Computed values

| Crystal | Space group | Theory | σ_abs/V for a small spherical nanoparticle in water at λ = 400–700 nm [μm²/μm³] | σ_abs/V for a small spherical nanoparticle in water at λ = 700–1350 nm [μm²/μm³] |
|---|---|---|---|---|
| TiRh6Zn5 | Cmmm | r²SCAN | 13 | 6.4 |